DFT results

tetragonal TaMoRu4Rh2 [P4/mmm] / PBEsol / formation energy -0.2 eV/atom
triclinic ordered In0.25Ga1.25Al0.5O3 [P1] / PBEsol / mean electron effective mass 0.26 m_e
NiAs-type ScTe [P63/mmc] / optB88-vdW (remark: without LO-TO splitting) / highest zone-center phonon frequency 201 cm-1
rhombohedral MgCd2Zn3O6 [R3] / HISS / volume 13 Å³/atom
monoclinic Sn4PbGeS2Te4 [Cm] / AM05 / calculated band gap 0.2 eV
orthorhombic Cu2ZnSiS2Se2 [Fmm2] / LDA / calculated band gap 0.8 eV
PbLa2TiO6 [P21/c] / SevenNet-l3i5 (machine-learned potential) / bulk modulus 105 GPa
orthorhombic MnPd2 [Immm] / r2SCAN (remark: not the ground state) / volume 15 Å³/atom